Si4Ti3Zr in #47 by WC -> computed electronic band gap 0.00 eV
Ag2BaS4Ti in #23, (010) surface, 3.5 Å film by DFT-LDA -> E_vac − E_VBM 5.95 eV
fcc Ni, (110) surface, 11.2 Å film by GGA-PBEsol -> density of states within about 0.2 eV of the Fermi energy 1.909 states/eV per atom, spin polarization near the Fermi level -79.67 %, largest atomic spin magnetic moment 0.778 Bohr magnetons
AsGaInSb in #160, (11-20) surface, 8.6 Å film by GGA-PBEsol -> specific surface energy 0.38 J/m2
CdMgS3SeZn2 in #8 by PET-OMAD-S (machine-learned potential) -> formation energy per atom -0.87 eV per atom
Ga3Al3N5P in P3m1, neutral N vacancy (site 5 of 5), 36-atom cell by SCAN -> density of states within about 0.4 eV of the Fermi energy 0.136 states/eV per atom
Zr2TiSi3O12 in P2 by GGA-PBEsol (remark: doubtful) -> directionally averaged hole effective mass (harmonic mean) 2.203 m_0
GeNi2Si in #26 by GGA-PBE -> unit-cell parameter a 3.450 angstrom, b-axis length 5.731 angstrom, c lattice constant 5.249 angstrom